Computed values

With r²SCAN-D4/SMD//B3LYP-D4 with 12 explicit outer waters, we obtain for the complexation equilibrium [Co(H2PO4)(H2O)5]²⁺ + H2PO4⁻ ⇌ [Co(H2PO4)2(H2O)4]⁺ + H2O in water (ligand, in any protonation state: phosphate) (remark: the same calculation in ωB97M-V/SMD missed its lab check; the method's mean absolute error on like measurements is 2.9 log units; a structure keeps a stray imaginary mode) a log10 of the binding constant at 25 °C of 3.2.
With PBE0-D3(BJ)/SMD//B3LYP-D4 with 12 explicit outer waters, we obtain for the aqueous equilibrium [Ce(H2O)8]³⁺ + H2NSO3⁻ ⇌ [Ce(H2NSO3)(H2O)8]²⁺ (ligand, in any protonation state: sulfamate) (remark: the same calculation in ωB97M-V/SMD missed its lab check; the method's mean absolute error on like measurements is 3.3 log units) a log10 of the binding constant at 25 °C of 1.8.
With PBE0-D3(BJ)/SMD//B3LYP-D4 with 12 explicit outer waters, we obtain for the aqueous equilibrium [Ce(C3H2O4)2(H2O)4]⁻ + C3H2O4²⁻ ⇌ [Ce(C3H2O4)3(H2O)2]³⁻ + 2 H2O (ligand, in any protonation state: malonate) (remark: the same calculation in ωB97M-V/SMD missed its lab check; the method's mean absolute error on like measurements is 3.3 log units) a log10 of the binding constant at 25 °C of -0.8.
With r²SCAN-D4/SMD//B3LYP-D4 with no outer waters, we obtain for the substitution of I⁻ for H2O in [NiI(H2O)5]⁺ to form [NiI2(H2O)4] in aqueous solution (remark: the same calculation in ωB97M-V/SMD missed its lab check; the method's mean absolute error on like measurements is 10.1 log units) a log10 of the binding constant at 25 °C of 1.6.
With ωB97M-V/SMD//B3LYP-D4 with no outer waters, we obtain for the ligand substitution [Y(H2O)8]³⁺ + C2H6O7P2²⁻ → [Y(C2H6O7P2)(H2O)7]⁺ + H2O in water (ligand, in any protonation state: 1-hydroxyethane-1,1-diphosphonate) (remark: this method missed its lab check; the method's mean absolute error on like measurements is 9.3 log units) a log10 of the binding constant at 25 °C of 14.9 and a standard Gibbs energy of reaction at 25 °C of -85.2 kJ/mol.
Calculations on Ru(C2H3O2)2(H2O)4+ + C2H3O2- = Ru(C2H3O2)3(H2O)3 + H2O (aqueous) (ligand, in any protonation state: acetate) with PBE0-D3(BJ)/SMD//B3LYP-D4 with no outer waters (remark: the same calculation in ωB97M-V/SMD missed its lab check; the method's mean absolute error on like measurements is 10.0 log units) yield a log10 of the binding constant at 25 °C of 11.5.
Calculations on the aqueous equilibrium [Hg(NH2OH)(H2O)5]²⁺ + NH2OH ⇌ [Hg(NH2OH)2(H2O)3]²⁺ + 2 H2O (ligand, in any protonation state: hydroxylamine) with ωB97M-V/C-PCM//B3LYP-D4 with no outer waters (remark: the same calculation in ωB97M-V/SMD missed its lab check) yield a log10 of the binding constant at 25 °C of 6.0.
With PBE0-D3(BJ)/SMD//B3LYP-D4 with no outer waters, we obtain for the aqueous equilibrium [Pd(H2O)4]²⁺ + Br⁻ ⇌ [PdBr(H2O)3]⁺ + H2O (remark: the same calculation in ωB97M-V/SMD missed its lab check; the method's mean absolute error on like measurements is 10.0 log units) a log10 of the binding constant at 25 °C of 17.3.
With ωB97M-V/SMD//B3LYP-D4 with no outer waters, we obtain for the aqueous complexation of [Ba(H2O)9]²⁺ by C6H5O7³⁻ yielding [Ba(C6H5O7)(H2O)5]⁻ plus 4 H2O (ligand, in any protonation state: citrate) (remark: this method missed its lab check; the method's mean absolute error on like measurements is 9.3 log units) a log10 of the binding constant at 25 °C of 12.3.
With ωB97M-V/C-PCM//B3LYP-D4 with no outer waters, we obtain for the aqueous-phase ligand exchange [Zn(C2H3O2)2(H2O)4] + C2H3O2⁻ ⇌ [Zn(C2H3O2)3(H2O)3]⁻ + H2O (ligand, in any protonation state: acetate) (remark: the same calculation in ωB97M-V/SMD missed its lab check) a log10 of the binding constant at 25 °C of 6.2.
Calculations on the aqueous equilibrium [Mn(H2O)6]³⁺ + C2H3O2⁻ ⇌ [Mn(C2H3O2)(H2O)5]²⁺ + H2O (ligand, in any protonation state: acetate) with PBE0-D3(BJ)/SMD//B3LYP-D4 with 12 explicit outer waters (remark: the same calculation in ωB97M-V/SMD missed its lab check; the method's mean absolute error on like measurements is 3.3 log units) yield a log10 of the binding constant at 25 °C of 6.9.
With LC-ωPBE-D3(BJ)/SMD//B3LYP-D4 with no outer waters, we obtain for the ligand substitution [V(H2O)6]³⁺ + SO4²⁻ → [V(SO4)(H2O)5]⁺ + H2O in water (ligand, in any protonation state: sulfate) (remark: the same calculation in ωB97M-V/SMD missed its lab check; the method's mean absolute error on like measurements is 10.4 log units) a log10 of the binding constant at 25 °C of 18.6.
Calculations on the aqueous equilibrium [Au(H2O)4]³⁺ + C10H12N2O8⁴⁻ ⇌ [Au(C10H13N2O8)(OH)]⁻ + 3 H2O (ligand, in any protonation state: ethylenediaminetetraacetate) with r²SCAN-D4/SMD//B3LYP-D4 with 12 explicit outer waters (remark: the same calculation in ωB97M-V/SMD missed its lab check; the method's mean absolute error on like measurements is 2.9 log units) yield a log10 of the binding constant at 25 °C of 42.9.
With PBE0-D3(BJ)/SMD//B3LYP-D4 with no outer waters, we obtain for the reaction [Ce(C5H7O2)(H2O)7]²⁺ + C5H7O2⁻ ⇌ [Ce(C5H7O2)2(H2O)4]⁺ + 3 H2O in aqueous solution (ligand, in any protonation state: acetylacetonate) (remark: the same calculation in ωB97M-V/SMD missed its lab check; the method's mean absolute error on like measurements is 10.0 log units) a log10 of the binding constant at 25 °C of 11.5.
Calculations on I⁻ coordination to aqueous [GaI(H2O)5]²⁺ forming [GaI2(H2O)4]⁺ and releasing H2O with ωB97M-V/SMD//B3LYP-D4 with 12 explicit outer waters (remark: this method missed its lab check; the method's mean absolute error on like measurements is 2.5 log units) yield a log10 of the binding constant at 25 °C of -5.2 and a standard Gibbs energy of reaction at 25 °C of 29.7 kJ/mol.
Calculations on the aqueous equilibrium [Cu(H2O)6]²⁺ + C5HF6O2⁻ ⇌ [Cu(C5HF6O2)(H2O)4]⁺ + 2 H2O (ligand, in any protonation state: hexafluoroacetylacetonate) with r²SCAN-D4/SMD//B3LYP-D4 with no outer waters (remark: the same calculation in ωB97M-V/SMD missed its lab check; the method's mean absolute error on like measurements is 10.1 log units) yield a log10 of the binding constant at 25 °C of 10.2.